Simulation summary

We ran r2SCAN on Pd3Si2 (space group R-3m) (+2.4% (0001) biaxial strain, out-of-plane dimension fixed) (remark: without LO-TO splitting) and found that its top zone-centre optical mode is 356 cm⁻¹.